| compound | system | functional | remark | initial-state Zn 1s core-level binding energy shift relative to the Zn average in the defect-free film [eV] | ΔE<sub>B</sub>(Zn 1s, initial state) with respect to the same site in the defect-free cell [eV] |
|---|---|---|---|---|---|
| InGaZnO<sub>4</sub> (amorphous) | Zn atom (bonded to 4 O; 3.77 Å from the defect) at an O vacancy (charge 0; the missing O was bonded to 1 In and 2 Zn; nearest metals Zn at 1.9 Å, In at 1.9 Å, Zn at 2.3 Å, Ga at 2.8 Å and Ga at 3.0 Å) | r²SCAN | not checked against measurements; a learned potential made the glass; with the core hole its sign may differ | 0.20 | 0.09 |